First-principles data

crystal; system; method; mean Bader net atomic charge on gadolinium [e]; mean Bader net atomic charge on hafnium [e]; mean Bader net atomic charge on oxygen [e]
non-polar orthorhombic (Pbcn) HfO2 with Gd on 6.25% of the cation sites and compensating vacancies on 1.56% of the O sites; clamped to the polar phase's (111) plane at +2% biaxial strain, in its own lowest orientation, one quasi-random Hf30Gd2O63 cell; r²SCAN+rVV10; 2.22; 2.73; -1.37